DFT results

crystal, symmetry, method, remark, result, lab value
Cu2ZnSiTe4, I-4, HSE06, -, calculated direct band gap 1.44 eV, "Cu2ZnSiTe4 (tetragonal, I-42m): band gap 1.47 eV"
InGeSe, R-3m, HSE06, -, calculated direct band gap 0.69 eV, -
La2PtO4, Cmce, HSE06, -, calculated direct band gap 1.95 eV, -
PbTbCuSe3, Pnma, HSE06, 4f levels left out, calculated direct band gap 2.14 eV; calculated band gap including spin-orbit coupling 1.76 eV, -